Calculated properties

| compound | symmetry | system | method | result |
|---|---|---|---|---|
| SiC | P63mc, #186 | P_Si at the C-core 30° Shockley partial in the basal plane, 4H polytype, Burgers vector 1/3⟨1-100⟩, line along ⟨11-20⟩, glide plane (0001), core structure: glide set, with its core atoms paired along the line, one defect per 12.3 Å of line | r2SCAN | distance between P and its closest neighboring atom at the core, charge +1 1.75 Å; net atomic charge of P at the dislocation core from Löwdin population analysis, charge state +1 1.31 e; distance of the lowest-energy site from the dislocation core centre, charge state +1 4.3 Å; excess Voronoi volume, in the undecorated dislocation core, of the lowest-energy site for defect charge +1 -3.1 % |
| Ir | Fm-3m, #225 | Ir-site P impurity at the edge dislocation (b = 1/2⟨110⟩), Burgers vector 1/2⟨110⟩, line along ⟨112⟩, glide plane (111), one defect per 9.4 Å of line | PBEsol | P nearest-neighbour distance at the dislocation core 2.27 Å; net charge of P at the dislocation core from Löwdin population analysis 0.06 e; separation between the most favourable binding site and the centre of the dislocation core 1.7 Å; Voronoi excess volume of its most favourable core site before segregation 5.8 % |
| Ta | Im-3m, #229 | substitutional P on the Ta site at the 1/2⟨111⟩ screw dislocation, Burgers vector 1/2⟨111⟩, line along ⟨111⟩, one defect per 8.5 Å of line | PBEsol | P nearest-neighbour distance at the dislocation core 2.61 Å; net charge of P at the dislocation core from Löwdin population analysis -0.13 e; separation between the most favourable binding site and the centre of the dislocation core 1.9 Å; Voronoi excess volume of its most favourable core site before segregation 2.5 % |